First-principles data

compound & space group & functional & remark & result \\
\hline
CrB-type VB & Cmcm & RPBE + Boltzmann transport & the same calculation in r2SCAN missed its lab check & electron mean free path λ along a at 295 K, from the ρλ product and the phonon-limited resistivity 13.0 nm; EMFP at 295 K, ∥ b (ρλ product / phonon-limited resistivity) 13.0 nm; c-axis electron mean free path at 295 K, ρλ/ρph 12.8 nm; current-weighted electron mean free path along the a axis at 295 K 14.3 nm; b-axis electron mean free path at 295 K (current-weighted average) 14.2 nm; c-axis electron mean free path at 295 K (current-weighted average) 13.8 nm \\
D019 MoRh3 & P63/mmc & PBEsol + Boltzmann transport & the same calculation in r2SCAN missed its lab check & electron mean free path λ along a at 295 K, from the ρλ product and the phonon-limited resistivity 5.49 nm; c-axis electron mean free path at 295 K, ρλ/ρph 4.51 nm; current-weighted electron mean free path along the a axis at 295 K 7.22 nm; c-axis electron mean free path at 295 K (current-weighted average) 6.15 nm \\